Calculated properties

PdAg7 (Fm-3m, cubic) by r²SCAN => ħω_ph at 50% of cumulative ρ(77 K) 13 meV
BaAl2Si2 (I4/mmm) by r²SCAN => ħω_ph at 50% of cumulative ρ(77 K) 9.7 meV
Tb2Ni2Al (Immm, orthorhombic) by r²SCAN => ħω_ph at 50% of cumulative ρ(77 K) 11 meV
NbS (P-6m2, hexagonal) by r²SCAN => ħω_ph at 50% of cumulative ρ(77 K) 18 meV
Tm2Au2Sn (P42/mnm, tetragonal) by r²SCAN => ħω_ph at 50% of cumulative ρ(77 K) 7.3 meV
TiGeSi (Cmcm) by r²SCAN => ħω_ph at 50% of cumulative ρ(77 K) 20 meV
BaPt2Al5 (Immm, orthorhombic) by PBEsol + SOC => ħω_ph at 50% of cumulative ρ(77 K) 12 meV
TiTa5Ir2 (P-4m2, tetragonal) by PBEsol + SOC => ħω_ph at 50% of cumulative ρ(77 K) 15 meV
BaIrGe3 (I4mm, tetragonal) by PBEsol + SOC => ħω_ph at 50% of cumulative ρ(77 K) 12 meV
Ti3GeN2 (P63/mmc) by r²SCAN => ħω_ph at 50% of cumulative ρ(77 K) 22 meV
YRh3Si2 (Imma, orthorhombic) by r²SCAN => ħω_ph at 50% of cumulative ρ(77 K) 9.6 meV
LaMgPd (P-62m, hexagonal) by r²SCAN => ħω_ph at 50% of cumulative ρ(77 K) 9.2 meV
LaZnGa6 (P4/mmm, tetragonal) by r²SCAN => ħω_ph at 50% of cumulative ρ(77 K) 8.0 meV
BaNb7O9 (P4/mmm) by r²SCAN => ħω_ph at 50% of cumulative ρ(77 K) 22 meV
SrPd2SnSi (P4/nmm, tetragonal) by PBEsol + SOC => ħω_ph at 50% of cumulative ρ(77 K) 7.5 meV
ZrMoN (P4/nmm, tetragonal) by r²SCAN => ħω_ph at 50% of cumulative ρ(77 K) 21 meV
MgZr3N (Pm-3m, cubic) by r²SCAN => ħω_ph at 50% of cumulative ρ(77 K) 15 meV
TbIr3B2 (P6/mmm) by r²SCAN => ħω_ph at 50% of cumulative ρ(77 K) 6.7 meV
TiW (Amm2, orthorhombic) by PBEsol + SOC => ħω_ph at 50% of cumulative ρ(77 K) 17 meV
SrAlSi (P-6m2, hexagonal) by r²SCAN => ħω_ph at 50% of cumulative ρ(77 K) 12 meV
YCoGe2 (Cmcm, orthorhombic) by r²SCAN => ħω_ph at 50% of cumulative ρ(77 K) 13 meV
YNiIn2 (Cmcm, orthorhombic) by r²SCAN => ħω_ph at 50% of cumulative ρ(77 K) 12 meV
ScMo2AlC2 MAX phase by r²SCAN => ħω_ph at 50% of cumulative ρ(77 K) 18 meV
CaCoSi (P4/nmm, tetragonal) by r²SCAN => ħω_ph at 50% of cumulative ρ(77 K) 12 meV
LuNi2Al3 (P6/mmm, hexagonal) by r²SCAN => ħω_ph at 50% of cumulative ρ(77 K) 12 meV
La4RuRh2 (C2/m, monoclinic) by r²SCAN => ħω_ph at 50% of cumulative ρ(77 K) 8.4 meV
Er2MgGe2 (P4/mbm, tetragonal) by r²SCAN => ħω_ph at 50% of cumulative ρ(77 K) 15 meV
K (Im-3m, cubic) by r²SCAN => ħω_ph at 50% of cumulative ρ(77 K) 8.4 meV
Ru2Si (Pnma) by r²SCAN => ħω_ph at 50% of cumulative ρ(77 K) 17 meV
BaRu2Ge2 (Fddd, orthorhombic) by r²SCAN => ħω_ph at 50% of cumulative ρ(77 K) 11 meV
Hf3Te2 (I4/mmm) by PBEsol + SOC => ħω_ph at 50% of cumulative ρ(77 K) 6.3 meV
SrNiIn4 (Cmcm, orthorhombic) by r²SCAN => ħω_ph at 50% of cumulative ρ(77 K) 9.2 meV